Calculated properties

With vdW-DF-cx, we obtain for the cesium lanthanum telluride Cs2La2Te3 (R-3m) a volume of 45.7 Å³/atom.
Calculations on the (001) surface plane of titanium oxide Ti10O19 (P-1) with r2SCAN yield a work function of 4.07 eV.